Within r2SCAN with HSE06 band edges, substitutional Cr on the Zn site in clinopyroxene zinc metasilicate (site 4e at 0 0.77 0.25, in the growth that favours it most) is found to have a defect formation enthalpy with the Fermi energy at midgap of 0.56 eV.
Within DFT-r2SCAN, a perovskite barium hafnium sulfide(100) slab (terminated by 2 S, with Ba beneath) is found to have a surface relaxation Δz of the outer S atoms (relative to the slab center, outward positive) of -0.14 Å.
Within DFT-r2SCAN, Bi and Y on each other's sites in YBiO4 (P2/c) (charge: 0) is found to have a formation energy of a close antisite pair of 1.58 eV.
Substitutional N on the O site in wurtzite beryllium oxide (P6_3mc) was studied in r2SCAN with HSE06 band edges, where its emission FWHM at 300 K for electron capture in charge state 0 equals 0.95 eV.
Within DFT-HSE06, a vacancy of O next to interstitial H in HfZrO4 (Pc) (an ordered alloy) (remark: the atom fills the vacancy) is found to have a total spin moment for q = +1 of 0 μ_B.
a U4Al7Si5(112) slab (I4/mmm) (U4Al7Si5-terminated, with U4Al7Si5 beneath) was studied in DFT-r2SCAN, where its surface relaxation Δz of the outer U atoms (relative to the slab center, outward positive) equals -0.04 Å and its surface relaxation Δz of the outer Si atoms (relative to the slab center, outward positive) equals -0.21 Å.
Substitutional N on the O site in MgZn4O5 (P3m1) (site 1b at 1/3 2/3 0.42, in the growth that favours it most) was studied in r2SCAN with HSE06 band edges, where its defect formation enthalpy with the Fermi energy at midgap equals 2.34 eV.
Ti on Zr's site next to interstitial F in monoclinic ZrO2 (P21/c) was studied in DFT-HSE06 (remark: the host may rearrange around Ti_Zr–F_i(0); Ti_Zr–F_i can rearrange into a lower defect; the host may rearrange around F_i(0); F_i can rearrange into a lower defect), where its binding energy of the complex (Ti_Zr[0] + F_i[0] -> (Ti_Zr–F_i)[0], energy released on pairing) equals 0.22 eV.
Within DFT-r2SCAN, an YNiC2(100) slab (Amm2) (terminated by a half layer of Y, with NiC2 beneath) is found to have a work function Φ of 3.1 eV.
An O vacancy in YCo3O6 (C2/m) (site 8j at 0.23 0.33 0.69) was studied in r2SCAN with HSE06 band edges, where its number of unpaired electrons (q = +1) equals 1, its number of unpaired electrons (q = 0) equals 0.00 and its number of unpaired electrons (q = -1) equals 1.
A random alloy of Mn0.375Mg0.625Te (P6_3mc) was studied in r2SCAN+rVV10, where its formation energy per atom equals -0.8 eV per atom.
Within DFT-r2SCAN, a random alloy of Cu2ZnSn0.375Ge0.625S4 (Pmn2_1) is found to have an atomic volume of 19 Å3/atom.
Within DFT-r2SCAN, CuCr2O6 (P-1) is found to have a magnetic moment on the copper atom of -0.55 μ_B and a magnetic moment on the chromium atom of 0.74 μ_B.
an YbAl2Ge2(10-12) slab (P-3m1) (Ge-terminated, with Al beneath) was studied in DFT-r2SCAN, where its work function Φ equals 4.3 eV.
Within DFT-r2SCAN, the (110) surface of Ba2Cu3P4 (Ibam) (ending in Ba over P) is found to have a work function Φ of 2.3 eV.
Within r2SCAN+rVV10, a neutral S vacancy in bulk Janus 3R-molybdenum sulfide selenide (S-rich) is found to have an unrelaxed defect formation energy of 3.44 eV and a change in total magnetization of 0.0 μ_B.